Calculated properties

Na2NpO3 (C2/m) / r²SCAN+U / formation energy per atom -2.67 eV per atom
Y6InSe3S2 (C2/m, monoclinic) / r2SCAN meta-GGA / ε2 at 0.5 eV excluding the intraband (Drude) term 48 / ε2 at 0.75 eV excluding the intraband (Drude) term 28 / ε2 at 1 eV excluding the intraband (Drude) term 15 / ε2 at 1.25 eV excluding the intraband (Drude) term 15 / ε2 at 1.5 eV excluding the intraband (Drude) term 12 / ε2 at 2 eV excluding the intraband (Drude) term 7.3
La8PdIn2 (Immm, orthorhombic) / r2SCAN meta-GGA / In 5s orbital occupancy per atom 1.1 / mean energy of the filled indium 5s states measured from the Fermi level -5.34 eV / In 5p orbital occupancy per atom 2.1 / mean energy of the filled indium 5p states measured from the Fermi level -1.41 eV
Sc4PdGa (Cm) / r2SCAN meta-GGA / m(Pd) 0.05 μB
Sc5Co2Ir (I4/mcm, tetragonal) / r2SCAN meta-GGA / Sc 3d orbital occupancy per atom 1.8 / mean energy of the filled scandium 3d states measured from the Fermi level -1.88 eV / Co 3d orbital occupancy per atom 8.0 / mean energy of the filled cobalt 3d states measured from the Fermi level -1.89 eV / Ir 5d orbital occupancy per atom 8.2 / mean energy of the filled iridium 5d states measured from the Fermi level -2.89 eV
Mn2O3F (Amm2, orthorhombic) / r²SCAN+U / E_hull 34 meV per atom / mass density 4.71 g/cm^3
MgAgGa (P-6m2) / r2SCAN meta-GGA / Ag 4d orbital occupancy per atom 9.8 / mean energy of the filled silver 4d states measured from the Fermi level -5.65 eV / Ga 4s orbital occupancy per atom 1.5 / mean energy of the filled gallium 4s states measured from the Fermi level -6.54 eV / Ga 4p orbital occupancy per atom 3.0 / mean energy of the filled gallium 4p states measured from the Fermi level -3.12 eV
K2CoI4 (P21/m) / HSE06 hybrid DFT / calculated bandgap energy 3.38 eV
Ca2CuAu6 (P-3m1, trigonal) / r2SCAN meta-GGA / resistivity–mean free path product along the worst axis 17.9 ×10⁻¹⁶ Ω m²
Sc2V4O9 (P2/c, monoclinic) / r²SCAN+U / modulus of rigidity 83.7 GPa / modulus of elasticity 221 GPa / Poisson ratio (ν) 0.32 / mass density 4.54 g/cm^3 / modulus of hydrostatic compression 207 GPa / universal anisotropy index A^U 0.07
Zr7Co2Pd2 (Imm2) / r2SCAN meta-GGA / DOS at the Fermi level 0.90 per eV per atom
ZrTiNb (C2/m, monoclinic) / r2SCAN meta-GGA / formation energy per atom 0.09 eV per atom